Calculated properties

r2SCAN ΔSCF on r2SCAN+rVV10 geometries run on clean surface of Al2O3 in the amorphous phase, O atom (in CH3O; bonded to C, and to Al of the surface; accepting an H bond from O) of reacted MeOH (split into CH3O (on Al) and H (on O)), at a coverage of 0.90/nm² (remark: one small patch, and a learned potential made the glass; other products may be lower) finished: O 1s core-level binding energy (CLBE, from the surface's pre-adsorption vacuum level, aligned to one measured peak) = 537.28 eV, ΔBE(O 1s) vs. the substrate peak = 0.41 eV, O 1s BE shift from the substrate line (initial-state part only) = -0.11 eV, final-state (screening) contribution to the O 1s binding energy shift from the substrate line = 0.52 eV
PBEsol ΔSCF on r2SCAN+rVV10 geometries run on clean monoclinic HfO2(-111) surface, surface O atom (bonded to 2 Hf, and to Zr of the adsorbate; 0.1 Å above the adsorbate-free surface's top heavy atom) beside the adsorbed product of the step ZrCp(NMe2)3 → Zr(C5H5)(NMe2)2* + NMe2*, at a coverage of 0.76/nm² (remark: its lab check passed, but had no case like this; the product may have lower forms) finished: O 1s core-level binding energy (CLBE, from the surface's pre-adsorption vacuum level, aligned to one measured peak) = 535.50 eV, ΔBE(O 1s) vs. the substrate peak = -0.15 eV
HSE06 ΔSCF on r2SCAN+rVV10 geometries run on (101)-oriented α-cristobalite SiO2 with a single-silanol surface concentration of 4.9 × 10¹⁴ cm⁻², surface O atom (bonded to Si, and to Si of the adsorbate; level with the adsorbate-free surface's top heavy atom) beside the adsorbed product of the step O-SiH2I* + O3 → O-SiHI(OOOH)* (earlier: SiH2I2 binds at O-H and loses I as HI), at a coverage of 0.61/nm² (remark: its lab check passed, but had no case like this; the product may have lower forms) finished: O 1s core-level binding energy (CLBE, from the surface's pre-adsorption vacuum level, aligned to one measured peak) = 538.24 eV, ΔBE(O 1s) vs. the substrate peak = 0.29 eV
HSE06 ΔSCF on r2SCAN+rVV10 geometries run on fluorinated ZnO(10-10) surface of wurtzite, 11.9 F per nm², surface O atom (bonded to 4 Zn; 1.7 Å below the adsorbate-free surface's top heavy atom) beside reacted HBr (split into Br (on Zn) and H (on O)), at a coverage of 0.75/nm² (remark: its lab check passed, but had no case like this; the surface is metastable, as it has a lower form; other products may be lower) finished: O 1s core-level binding energy (CLBE, from the surface's pre-adsorption vacuum level, aligned to one measured peak) = 536.94 eV, ΔBE(O 1s) vs. the substrate peak = -0.31 eV